Computed values

Compound & Symmetry & Functional & Bulk modulus B [GPa] \\
\hline
intermetallic MoPd$_2$Zn & P4/mmm, #123 & r²SCAN & 197 \\
BaPt4Al6 & P-6m2 & r²SCAN & 134 \\
intermetallic MnIr$_4$Ga$_3$ & I4/mmm, #139 & r²SCAN & 241 \\
Eu1 H1 I1 & P4/nmm, #129 & r²SCAN+rVV10 & 23 \\
intermetallic Mg$_3$Pd$_{12}$Sn & P4/mmm, #123 & r²SCAN & 149 \\
C32H22Cd2N6O14 & P-1 & r²SCAN+rVV10 & 16 \\
intermetallic CaNi$_3$Ga$_2$ & P6/mmm, #191 & r²SCAN & 121 \\
scandium zirconium nitride (ScZr$_4$N) & C2/c, #15 & r²SCAN & 104 \\